Calculated properties

DD-PBE0 on HSE06 geometries run on silicon, Te–Bi complex (Te_Si–Bi_Si), charge 0, spin 1/2, about C3v symmetry, nucleus: Bi with 3 Si at 2.62 to 2.63 Å and 1 Te at 3.21 Å, part of the defect, 3.99 Å from the atom with the most spin (remark: probably depends on the cell's size; rough, as it's sensitive to the k-mesh; the isotropic part lacks core polarization) finished: isotropic ²⁰⁹Bi hyperfine coupling a = -48.0 MHz, anisotropic ²⁰⁹Bi hyperfine constant b (A∥ = a + 2b) = 3.21 MHz
HSE06 run on alpha-aluminum oxide (R-3c), F–C complex (F_O–C_O), charge 0, spin 1/2, about C1 symmetry, nucleus: Al with 4 O at 1.82 to 2.08 Å and 1 C at 1.97 Å, 1.97 Å from the atom with the most spin (remark: the isotropic part lacks core polarization) finished: ²⁷Al Fermi contact coupling A_iso = 70.5 MHz, b(²⁷Al) = (A∥ − A_iso)/2 = 8.91 MHz
r2SCAN+rVV10 run on amorphous SiO2 with 4.1 F per nm², F atom (in CF2; bonded to C; one of 2 alike) of reacted CF2 (inserted into a surface Si-O bond), coverage 0.69 per nm² (remark: one small patch, and a learned potential made the glass; the surface is metastable, as it has a lower form; other products may be lower) finished: bond length d(F-C) = 1.37 Å, height above the topmost non-hydrogen atom of the adsorbate-free surface = -1.5 Å
optB88-vdW//rev-vdW-DF2 run on fluorine-assisted abstraction NH3* + F* → NH2* + HF* on Mo(321) precovered with 10.8 F per nm², A = 1.11 nm² (remark: the same calculation in rev-vdW-DF2 missed its lab check on clean surfaces' barriers; a lower minimum lies just before the saddle) finished: energy barrier measured from the isolated adsorbed reactants = 0.99 eV
r2SCAN+rVV10 run on β-Si3N4(0001) with 6.0 NH2 and 6.0 NH per nm², reaction N-SiH2(NEt2)* + NH2 → N-SiH(NH2)(NEt2)* + H (ligand's substitution by a radical; following N-H* + SiH2(NEt2)2 → N-SiH2(NEt2)* + HNEt2; the grafted Si is bonded to one NH of the surface), 1.50 nm² cell finished: ZPE correction to the transition state energy, referenced to the separated reactants = 0.11 eV, ΔE_ZPE of the overall reaction, from separated reactants to separated products = -0.02 eV
HSE06 run on hafnia (Pca2_1), Sr substitutional on Hf (Sr_Hf), charge -1, spin 1/2, about C1 symmetry, nucleus: O with 1 O at 2.07 Å, 2 Hf at 2.08 Å and 1 Sr at 2.33 Å, with the most spin (remark: this charge is never the stable one; the electron may be partly the host's own) finished: p-projected spin magnetization within the atom's PAW sphere = 0.513 electrons
PBEsol (partly with r2SCAN force constants) + T-matrix run on zinc-blende ZnSe (F-43m), Si on Zn's site, charge +2 (remark: not checked against measurements; the defect's scattering is probably a little low; a charged defect's resonance can depend on the cell's size) finished: lowest phonon scattering resonance frequency (sharp or broad) from phase-shift analysis = 2.8 THz
ωB97M-V/SMD//B3LYP-D4 with 12 explicit outer waters run on [Hg(C3H3O4)(H2O)4]+ in water, trigonal bipyramidal, singlet, ligand bound by 1 carboxyl O, protonated at carboxyl O; ligand, in any protonation state: malonate finished: combined IAO charge of all outer-sphere H2O molecules = 0.27 e
r²SCAN run on Ti2CN (I4_1/amd), Ir substitutional on Ti (Ir_Ti), ordered phase of the alloy finished: Bader charge on Ir = 0.78 e, magnetic moment on the Ir atom = 0 μB, relaxation volume = 1.0 Å3, minimum Ir-C distance = 2.08 Å, minimum Ir-N distance = 2.15 Å
r2SCAN+rVV10 run on a shorted capacitor of polar (Pca21) Hf0.5Zr0.5O2 (001) between W(110) electrodes, 8 cation planes thick, ordered alloy, bcc W strained to fit the film, single domain, polarization counted from cubic fluorite, with Ga in place of all the outermost cations and 1/2 O removed for each outermost cation at its top interface, polarized away from the top interface (remark: not checked against measurements; an interface reacted) finished: out-of-plane electric field in the film (negative when opposite to the polarization) = -5.0 MV/cm
transition-state theory on RPBE with r2SCAN+rVV10's prefactor run on isolated Sb adatom at the B-type step (triangular microfacet) on Ag(111) (remark: the same calculation in r2SCAN+rVV10 missed its lab check on barriers) finished: hopping rate per path for step descent at 25 °C = 390 s⁻¹, hopping rate per path for step descent at 100 °C = 34000 s⁻¹, hopping rate per path for step descent at 250 °C = 5.5e+06 s⁻¹, hopping rate per path for step descent at 400 °C = 9.3e+07 s⁻¹
LDA run on tetragonal (P42/nmc) HfO2 with Mg on 6.25% of the cation sites and Nb on 12.5% of the cation sites, stress-free, one quasi-random Hf26Nb4Mg2O64 cell (remark: not checked against measurements; the tetragonal cell is distorted, and is tetragonal only on average) finished: computed bandgap (counting any defect levels) = 2.89 eV
ωB97M-V//r2SCAN+rVV10 run on H-covered GaN(000-1), reaction B(C2H5)3(g) + H* → B(C2H5)2* + C2H6(g) (exchange with a surface group; the molecule's C atom bonds to the surface group's H atom, and the rest of the molecule stays on the surface) at a surface N atom, H on three top atoms in four, 1.05 nm² cell (remark: not checked against measurements) finished: ΔE_ads before reaction (negative if bound) = -0.72 eV, reaction energy from separated reactants to separated products = -1.05 eV, reaction energy ΔE, separated reactants → adsorbed products (before desorption) = -1.41 eV, energy of desorption of the gaseous product = 0.36 eV
binary-encounter-Bethe (BEB) theory on G0W0 levels//ωB97X-D3(BJ) run on gaseous Si(iBu)F2, name: difluoro(isobutyl)silicon (remark: this method missed its lab check) finished: total electron-impact ionization cross section at the peak = 16.1 Å²
r²SCAN run on amorphous In-Ga oxide (In:Ga = 3:1), O atom (bonded to 4 In; 3.02 Å from the defect) at an O vacancy (charge +2; the missing O was bonded to 4 In; nearest metals In at 2.1 Å, In at 2.2 Å, In at 2.4 Å, In at 2.6 Å and In at 3.5 Å) (remark: such values missed their lab check; a learned potential made the glass; the structure isn't a minimum in HSE06) finished: ¹⁷O C_Q = -1.89 MHz, EFG tensor asymmetry = 0.59
r2SCAN+rVV10 run on Zn_2/TiC(100) (clean surface), most favorable adsorption geometry found, cluster unreacted with the surface (remark: this method missed its lab check) finished: cluster binding energy per atom vs. separated adatoms on the surface (positive = bound) = 0.53 eV, energy to remove one atom from the cluster as an isolated adatom = 1.07 eV, E_form per atom (vs. bulk metal) = 0.73 eV, cluster binding energy per atom with respect to atoms in vacuum (> 0 if bound) = 0.96 eV
r²SCAN run on amorphous oxide of Ga and Zn in the atomic ratio 1:5, Zn atom (bonded to 4 O; 3.47 Å from the defect) at interstitial H (charge +1; as a hydroxyl; nearest metals Ga at 2.5 Å, Zn at 2.6 Å, Zn at 2.9 Å, Zn at 2.9 Å and Zn at 3.0 Å) (remark: not checked against measurements; a learned potential made the glass; without the cell's charged background, about 0.2 eV higher per unit of positive charge; with the core hole its sign may differ) finished: ΔEB(Zn 1s, initial state) with respect to the pristine-film Zn average = -0.25 eV, initial-state Zn 1s core-level shift (CLS) from the same atom's binding energy in the pristine structure = 0.05 eV
r2SCAN+rVV10 on r2SCAN geometries run on an extra Ge atom in phosphosilicate glass with one P to eight Si, mean over cells' lowest sites (remark: not checked against measurements; the glass is a bond-switching model) finished: (2+/0) thermodynamic transition level above the valence band edge = 2.33 eV
LAK on r2SCAN geometries run on amorphous In-Ga oxide (In:Ga = 1:2), Ga atom (bonded to 4 O; 3.52 Å from the defect) at interstitial H (charge +1; as a hydroxyl; nearest metals Ga at 2.4 Å, In at 2.6 Å, In at 2.7 Å, In at 3.0 Å and Ga at 3.1 Å) (remark: such values missed their lab check; a learned potential made the glass) finished: quadrupole interaction constant C_Q of the ⁷¹Ga nucleus = -8.2 MHz
r2SCAN+rVV10 run on ZnSnO3 glass, reaction Zn-O + H2O → Zn-OH + H-O of one molecule with one Zn-O bond, at one typical 2.06 Å bond of the attacked ZnO5 unit, leaving-group O attached to 2 Sn and 2 Zn, its other bonds at 104°, 109° and 110° to this one (remark: not checked against measurements; a learned potential made the glass; other bonds change too; the search is unsure in glasses with a metal; the energy may include a settling of the glass) finished: reactant complex energy with respect to the isolated molecule and the empty glass = 0.90 eV
rev-vdW-DF2//r2SCAN+rVV10 run on Co(0001) with 1.2 F per nm² on its terrace, etch step *CoF + *F → CoF2(g) (the Co is an adatom, and takes F from the terrace), 0.84 nm² cell (remark: not checked against measurements; the product is barely a minimum) finished: Ea,rev (from the adsorbed products) = -0.04 eV
PBEsol on rescaled r2SCAN geometries run on tantalum nitride (P-6m2), decohesion at a (10-10) layer of silicon atoms substituting for tantalum, WC prototype, Si coverage 2.95 nm⁻², i.e. 1 Si per 4 primitive in-plane cells, charge-neutral supercell, cut through an interplanar gap of 1.70 Å, one face N-terminated and the other Ta-terminated (remark: not checked against measurements; may be of another magnetic state) finished: change in unrelaxed cleavage energy per Si atom with respect to the pristine crystal = -3.00 eV, rigid-block cohesive strength estimated at the separation of maximum traction in r2SCAN = 46.2 GPa, relative change in peak traction compared with the pure crystal, estimated at the r2SCAN peak opening = -26.7 %
r2SCAN+rVV10 run on amorphous InGaZnO4 surface carrying 6.9 × 10¹⁴ OH/cm², band of the bend of OH bonded to two Zn (mixed with the bend of OH bonded to Ga and Zn; the higher in wavenumber of 2 such; 2 modes per cell) at the reacting site after the step O-H* + O-AlCl2* → (O)2AlCl* + HCl (earlier: AlCl3 monomer binds at O-H and loses Cl as HCl), simulation cell of 1.2 nm² (remark: one small patch, and a learned potential made the glass; other bonds also changed, which the equation doesn't show; the product may have lower forms) finished: relative weight of the specified vibration in the band = 43 %
harmonic transition-state theory on optB88-vdW//rev-vdW-DF2 run on bond cleavage in Mo(NH2)(PF3)4* yielding Mo(NH)(PF3)4* and H* on the Mo/N-terminated (001) facet of β-phase Mo2N (remark: the same calculation in rev-vdW-DF2 missed its lab check on barriers) finished: lg(k_fwd/s⁻¹) at 200 °C = 2.4, lg(k_fwd/s⁻¹) at 300 °C = 4.3, lg(k_fwd/s⁻¹) at 400 °C = 5.7
r2SCAN+rVV10 run on Mg-Zr co-doped wurtzite AlN with 16.7% Mg and 16.7% Zr on the cation sites, (0001) film with εxx = εyy = +3% in the film plane, one Al32Mg8Zr8N48 SQS supercell, all dipoles reversed together via the layered hexagonal structure (remark: not checked against measurements) finished: energy barrier for polarization reversal = 90.9 meV per formula unit, energy difference between the reversed and initial states at fixed dopant positions = -6.0 meV per formula unit, Psp (half the switching charge along c) = 94.2 μC/cm2
transition-state theory on RPBE with PBEsol's prefactor run on single adatom of Zr at a step of type A (square microfacet) on Hf(0001) (remark: the same calculation in r2SCAN+rVV10 missed its lab check on barriers; the slab's magnetism may be an artefact; the prefactor is assumed, and may be tenfold off) finished: step-edge exchange rate per path for adatom descent at 25 °C = 16 s⁻¹, step-edge exchange rate per path for adatom descent at 100 °C = 2900 s⁻¹, step-edge exchange rate per path for adatom descent at 250 °C = 1.1e+06 s⁻¹, step-edge exchange rate per path for adatom descent at 400 °C = 3.1e+07 s⁻¹
LAK on r2SCAN geometries run on heavily doped CdTe (F-43m) with 3.12% substitution of Te by As ([As] = 4.5×10²⁰ cm⁻³), periodic impurity array (q = 0), undoped r2SCAN+rVV10 latt. params., w/o SOC (remark: the same calculation in HSE06 missed its lab check) finished: shift of the absorption onset to higher energy on adding as many holes to the rigid bands of the undoped host = 0.250 eV, optical effective mass m*_opt (undoped host, rigid bands, same hole concentration) = 0.619 m0, rigid-band unscreened plasma energy of the pristine host at equal hole density = 1.00 eV
PBEsol run on Mg at the Ir(111)/α-Al2O3(0001) coincidence interface with Al-terminated α-Al2O3, A = 0.77 nm² per solute, coincidence lattice of 3:1 surface meshes, azimuthal rotation 30°, Al2O3 strained by -1.1% and -1.1% (remark: the same calculation in r2SCAN missed its lab check; an idealized interface, with no sites tried inside the Al2O3; the cell's two interfaces act on each other across the thin layer) finished: ΔW_sep per solute atom (Rice-Wang), solute on the Ir fracture surface, negative for embrittlement = -0.38 eV
DD-RSH-CAM run on B-niobium(V) oxide, interstitial Co (Co_i) finished: nearest-neighbour distance dNN of Co (neighbour: O), charge +7 = 1.92 Å, nearest-neighbour distance dNN of Co (neighbour: O), charge +3 = 1.88 Å, nearest-neighbour distance dNN of Co (neighbour: O), charge +2 = 1.98 Å, nearest-neighbour distance dNN of Co (neighbour: O), charge +1 = 1.97 Å
PBEsol ΔSCF on r2SCAN geometries run on hexagonal germania, H–Y complex (H_i–Y_Ge), charge 0, atom: Y with 4 O at 2.07 to 2.30 Å, part of the defect (remark: such values missed their lab check, which had only other elements) finished: Y 3d binding energy minus that of yttrium substituting for germanium in charge state -1 = 1.20 eV
DD-PBE0 on HSE06 geometries run on bixbyite yttria, Si–Ca complex (Si_Y–Ca_Y), charge -1, spin 1/2, on the Y site with 6 O at a mean 2.28 Å and the Y site with 6 O at a mean 2.28 Å, about C1 symmetry, nucleus: O with 4 Y at 2.23 to 2.30 Å, 4.25 Å from the atom with the most spin (remark: this charge is never the stable one) finished: isotropic hyperfine parameter a for ¹⁷O = -18.2 MHz, ¹⁷O anisotropic hfi parameter (A∥ − a)/2 = -3.75 MHz, ¹⁷O nuclear quadrupole coupling e²Qq/h = -1.03 MHz, net spin within the atom's Voronoi cell = 0.069 electrons
PBEsol run on C diffusion along the coherent interface of Ir(111) with Ru(0001), commensurate 1:1 supercell, rotated 0°, with Ru strained 0.5%/0.5% (remark: the same calculation in r2SCAN missed its lab check; an idealized interface) finished: energy of substitutional C relative to the lowest-energy C configuration there = 2.10 eV, ΔE(C_i) relative to the most stable C state there = 0.00 eV